Calculated properties

TiZrN₂ (P6̄m2) (in the HfZrN₂ lattice) was studied in r2SCAN meta-GGA, where its resistivity ρ at 300 K equals 37.1 μΩ-cm.
B2 CuSc (Pm3̄m) was studied in r2SCAN meta-GGA, where its resistivity ρ at 300 K equals 21.9 μΩ-cm.
hexagonal ReB2 (P63/mmc) (+0.5% uniaxial strain along [0001]) was studied in DFT (PBEsol), where its resistivity ρ at 300 K equals 5.9 μΩ-cm.
NaCl-type lanthanum monosulfide ((001) biaxial strain, ε = +1%) was studied in r2SCAN meta-GGA, where its resistivity ρ at 300 K equals 18.8 μΩ-cm. Experiment gives unstrained LaS (NaCl type, Fm-3m) a resistivity of 30 μΩ cm.
Within DFT (PBEsol), fluorite-type AuIn₂ (under 2 GPa) is found to have a resistivity ρ at 300 K of 6.9 μΩ-cm. When AuIn2 (Fm-3m) at ambient pressure is measured, the resistivity is 6.3 μΩ cm (273 K).
Within DFT (PBEsol), A15 V₃Ir (Pm3̄n) is found to have a resistivity ρ at 300 K of 23.9 μΩ-cm.
LaRh2Si2 (I4/mmm) (on the lattice of LaCu2Si2) was studied in DFT (PBEsol), where its resistivity ρ at 300 K equals 26.5 μΩ-cm.
AlB2-type scandium diboride (P6/mmm) was studied in DFT (PBEsol), where its resistivity ρ at 300 K equals 7.8 μΩ-cm. As measured, it has a resistivity of 55 μΩ cm.
hcp Sc (P63/mmc) (-4.5% uniaxial strain along [0001]) was studied in DFT (PBEsol), where its resistivity ρ at 300 K equals 33.6 μΩ-cm. In experiments on unstrained Sc (α, P63/mmc), the resistivity is 56.2 μΩ cm (298 K).
Within r2SCAN meta-GGA, fcc platinum is found to have a resistivity ρ at 300 K of 10.5 μΩ-cm. In experiments on it, the resistivity is 10.5 μΩ cm (bulk value).
Within DFT (PBEsol), hcp Y (P63/mmc) (+0.75% biaxial strain in the (11-20) plane) is found to have a resistivity ρ at 300 K of 52.9 μΩ-cm. When unstrained Y (P63/mmc) is measured, the resistivity is 58.5 μΩ cm (295 K, ideal, residual resistivity subtracted).
WC-type molybdenum phosphide was studied in DFT (PBEsol), where its resistivity ρ at 300 K equals 10.2 μΩ-cm.
Within r2SCAN meta-GGA, TiW₂ (P3̄m1) is found to have a resistivity ρ at 300 K of 15.6 μΩ-cm.
Nb₂TaC₃ (P3̄m1) (in the Hf₂TaC₃ lattice) was studied in DFT (PBEsol), where its resistivity ρ at 300 K equals 31.4 μΩ-cm.
fcc aluminum ((001) biaxial strain, ε = +1.5%) was studied in r2SCAN meta-GGA (remark: doubtful: the k-mesh, or the interpolation on it, may be too coarse), where its resistivity ρ at 300 K equals 2.3 μΩ-cm. Measurements on unstrained Al (fcc, Fm-3m) find a resistivity of 2.67 μΩ cm.
ε-ZrH2 (I4/mmm) (-3.6% uniaxial strain along [100]) was studied in DFT (PBEsol) (remark: doubtful), where its resistivity ρ at 300 K equals 23.4 μΩ-cm.